Computed values

formula; symmetry; system; method; remark; result
amorphous form of InGaZnO4; -; "O atom (bonded to 2 In and 1 Ga; 3.79 Å from the defect) at an O vacancy (charge +2; the missing O was bonded to 2 In and 1 Zn; nearest metals In at 1.9 Å, In at 2.3 Å, Zn at 2.4 Å, Ga at 3.4 Å and Ga at 3.5 Å)"; r2SCAN; "not checked against measurements; a learned potential made the glass; includes a lasting rearrangement of the glass; without the cell's charged background, about 0.2 eV higher per unit of positive charge; with the core hole its sign may differ"; "O 1s binding energy shift without final-state effects, relative to the O average in the defect-free film -0.03 eV; O 1s binding energy shift without final-state effects, relative to the same atom in the absence of the defect -0.01 eV"
a-HfO2 with an OH site density of 6.7 sites/nm²; -; reaction OH* + BuCCH → C6H9* + H2O (BuCCH = 1-hexyne), 1.19 nm² surface unit cell, gas-phase pressure of 10 Pa; transition-state theory on optB88-vdW//r2SCAN+rVV10; "r2SCAN+rVV10 missed its lab check on sticking probabilities; one patch of a glass that a learned potential made"; "Arrhenius activation energy at 250 °C, relative to the adsorbed state 1.02 eV; log10 of the surface reaction rate constant relative to the adsorbed state, k in s⁻¹, T = 250 °C 2.5; base-10 logarithm of the reverse rate coefficient in s⁻¹ at 250 °C 10.8; log10 of the reaction probability at 250 °C -6.8"
SiO2(101) (α-cristobalite, single SiOH: 4.9 nm⁻²); -; "Mo atom (in Cl2MoO; bonded to O and 2 Cl, and to 2 O of the surface) of the adsorbed product of the step O-MoOCl3* + H → O-MoOCl2* + HCl (earlier: MoOCl4 binds at O-H and loses Cl as HCl), adsorbed at an areal density of 0.61/nm²"; r2SCAN ΔSCF on r2SCAN+rVV10 geometries; "its lab check passed, but had no case like this; its calibration, in a metal, may not carry over; the product may have lower forms; about the mean of a spin-split line; functionals disagree widely; less sure for a transition metal in a compound"; BE(Mo 3d5/2) relative to E_vac of the surface prior to adsorption (single-line experimental calibration) 237.80 eV
pristine Ru(0001); -; "reaction [C4H10O3P]H* + Hf(NEtMe)4 → [C4H10O3P]Hf(NEtMe)3* + HNEtMe (Hf(NEtMe)4 = tetrakis(ethylmethylamido)hafnium) at a full inhibitor layer of butylphosphonic acid (bound by BuPO3H2 → PC4H10O3* + ½ H2; 5.7 per nm²), less one molecule per cell,, 1.57 nm² surface unit cell, gas-phase pressure of 10 Pa"; transition-state theory on r2SCAN+rVV10; "not checked against measurements; a chelated product may be lower; a higher saddle may lie on the way; a product has no bond to the surface, and might desorb; from a constrained structure, not a true saddle; the reference layer relaxed to a lower form; with estimated vibrations"; base-10 logarithm of the reverse rate coefficient in s⁻¹ at 250 °C -11.8
Si(100) 2×1 with both atoms of every dimer bearing one Cl; -; etch step (*Si)2(*SiCl)SiCl → the surface without it + SiCl2(g) (SiCl2 leaving, with its neighbour's Cl), 1.18 nm² supercell; r2SCAN+rVV10; "for the first to leave a perfect terrace; other bonds change too"; ZPE correction to ΔE_r to the separated products -0.12 eV
Al; Fm-3m; F trapped at a vacancy, F next to 3 Al, including the vacancy's formation, F taken from F2 gas; RPBE on rescaled r2SCAN geometries; not checked against measurements; "solution energy without ZPE correction -2.12 eV; dissolution energy with r2SCAN zero-point correction -2.10 eV"